First-principles data

Compound  Symmetry  Method  net magnetic moment μ [μB per atom]
Cd₃₁RhTe₂₄Se₈  Cmm2  r²SCAN+rVV10  0.00
Sr₂CuNi₂GaTe₂O₁₂  P1̄  r²SCAN+U  0.00